Calculated properties

Pca2₁ Hf0.5Zr0.5O2 with 6.25% Al on cation sites, compensated by vacancies on 1.56% of O sites, (001) film, equibiaxial strain -2%, one SQS realization, cell contents Hf15Zr15Al2O63; r2SCAN+rVV10; volume per cation: 32.29 Å³; mean polar displacement of the anions from their fluorite sites: 0.255 Å; σ_∥ (mean in-plane stress, tensile positive): -9.3 GPa
Pca2₁ Hf0.5Zr0.5O2 with 6.25% Pb on cation sites, compensated by vacancies on 3.12% of O sites, relaxed lattice parameters and positions (zero stress), one Hf15Zr15Pb2O62 SQS, no configurational averaging; r2SCAN+rVV10; volume per cation: 33.86 Å³; mean polar displacement of the anions from their fluorite sites: 0.283 Å